Simulation summary

When Na3Bi2ScS6 (C2/m) is calculated with r²SCAN + SOC, the spin-orbit-induced spin splitting in the valence band is 0.00 meV, the spin-splitting parameter α of the valence band is 0.00 eV Å, the magnitude of the conduction-band spin splitting is 0.00 meV and the spin-splitting coefficient α$_{CB}$ is 0.00 eV Å.
We ran r2SCAN on Bi$_2$Zr$_6$Te (Amm2) and found that its modulus of elasticity in shear is 40.7 GPa, its Young's modulus is 109 GPa, its Poisson's ratio (μ) is 0.33, its density is 8.57 g/cm^3, its modulus of hydrostatic compression is 108 GPa and its universal anisotropy index (5G_V/G$_R$ + K$_V$/K$_R$ − 6) is 0.74.
We ran r2SCAN on Al$_5$Mg$_3$Sr$_4$ (P6$_3$/mmc) and found that its 3p orbital population per Al atom (occupied states) is 2.7 and its occupied Al 3p band centre relative to E$_F$ is -2.40 eV.
We ran r2SCAN on SrP5 (Pnma) and found that its reflectance at 450 nm is 38 %, its reflectance at 550 nm is 36 %, its reflectance at 633 nm is 37 % and its reflectance at 650 nm is 38 %.
When Zr$_7$Sc (Fm-3m) is calculated with r2SCAN, the ε″ (interband, 0.5 eV) is 52, the ε″ (interband, 0.75 eV) is 44, the ε″ (interband, 1 eV) is 37, the ε″ (interband, 1.25 eV) is 28, the ε″ (interband, 1.5 eV) is 24 and the ε″ (interband, 2 eV) is 18.
We ran r2SCAN on RhNi$_{12}$Co$_3$ (P4/mmm) and found that its mean net atomic charge of Co from Bader analysis is 0.23 e, its mean net atomic charge of Ni from Bader analysis is -0.03 e and its mean net atomic charge of Rh from Bader analysis is -0.33 e.
We ran r2SCAN on Ga$_2$CuPd$_4$Cr (P4/mmm) and found that its magnetization is 0.46 T and its spin polarization of the density of states at the Fermi level is 2 %.
We ran r2SCAN on In$_3$Cu$_7$La$_2$ (P2/m) and found that its formation energy is -0.26 eV atom⁻¹.
We ran r2SCAN on PdCa$_8$N$_4$ (F-43m) and found that its formation energy is -0.80 eV atom⁻¹.
When Sr3ScAs3 (Cmce) is calculated with r²SCAN+rVV10, the 3d orbital population per Sc atom (occupied states) is 1.8, the 4s orbital population per As atom (occupied states) is 1.7, the arsenic 4s band centre (filled states only, valence band top at zero) is -9.21 eV, the 4p orbital population per As atom (occupied states) is 4.7 and the arsenic 4p band centre (filled states only, valence band top at zero) is -1.13 eV.
When θ-copper dialuminide is calculated with r2SCAN, the mean net atomic charge of Cu from Bader analysis is -2.06 e and the mean net atomic charge of Al from Bader analysis is 1.03 e.
When Rb2TeI2Br4 (I4/m) is calculated with r²SCAN+rVV10 shifted to the HSE06 gap, the ordinary refractive index at 589 nm is 2.43 and the real part of the refractive index for E ∥ c at 589 nm is 2.96.